Q: What does r²SCAN give for Sc2TeS in #160 (-1% biaxial strain in the (11-20) plane) (remark: without LO-TO splitting)?
A: The highest Γ-point phonon frequency is 344 cm-1.